DD-r2SCANH gives GeO4Zr (#65) (biaxially strained by -0.8% in the (010) plane) a theoretical smallest direct gap of 3.966 eV.